r²SCAN predicts that Rh2HfAl in I4/mmm has an interband part of Im ε(ω) at a photon energy of 0.5 eV of 12, an interband part of Im ε(ω) at a photon energy of 0.75 eV of 13, an interband part of Im ε(ω) at a photon energy of 1 eV of 15, an interband part of Im ε(ω) at a photon energy of 1.25 eV of 18, an interband part of Im ε(ω) at a photon energy of 1.5 eV of 17 and an interband part of Im ε(ω) at a photon energy of 2 eV of 18. r²SCAN predicts that W2Zr in Fd-3m has an incompressibility of 222 GPa. r2SCAN+rVV10 shifted to the HSE06 gap gives AuBaSbTe3 in P2_1/m a 589 nm refractive index along an indicatrix axis inclined at 11° to a of 4.49, an index of refraction along b at a wavelength of 589 nm of 4.83 and a refractive index at 589 nm at 24° to the c axis of 5.54. r2SCAN shifted to the HSE06 gap+SOC predicts that ordered Cs0.2Rb0.8I in R-3m has a direct absorption edge (α = 1 μm⁻¹) of 4.64 eV, a calculated absorption edge offset above Eg of 0.02 eV, a direct absorption edge (α = 10 μm⁻¹) of 5.37 eV, a direct-transition absorption coefficient α(589 nm) of 0.00 per μm and an ideal solar conversion efficiency of a 0.5 micron thick PV cell without phonon-assisted absorption of 0.0 %.